Simulation summary

[SevenNet-0 (machine-learned potential)] Hf5Cr [Cmmm] (remark: doubtful: it relaxed to a cell whose proportions differ from the given one's by over 8%): bulk modulus B = 123 GPa
[PBEsol] HgZn3STe3 [R3m], +0.75% biaxial strain in the (0001) plane: energy relative to the unstrained structure = 0.756 meV per atom, ⟨σ∥⟩ (tension positive) = 0.668 GPa
[SevenNet-0 (machine-learned potential)] Co4Ga3V [Cmcm, no. 63], at 10 GPa: volume per atom = 11.4 Å3/atom
[revTPSS] tungsten disulphide [Pa-3, no. 205] (remark: doubtful: it includes the strain energy of another functional's geometry): energy relative to the 2H phase = 749.1 meV per atom
[r²SCAN] AlMn2Pd3 [P4mm, no. 99], ↑↓↑↓ spin stacking of (101) planes (remark: doubtful: it includes the strain energy of another functional's geometry): energy relative to the FM-initialized state = -90.45 meV per Mn atom
[BEEF-vdW] Y2VCo2 [Immm]: density of electronic states g(E) within roughly 0.2 eV on either side of the Fermi level = 1.180 states/eV per atom
[SevenNet-0+D3(BJ) (machine-learned potential)] BIn6Sb7 [R3, no. 146]: bulk modulus B = 41 GPa
[r²SCAN] La2OsFeSi4 [Amm2]: volume per atom = 18.7 Å3/atom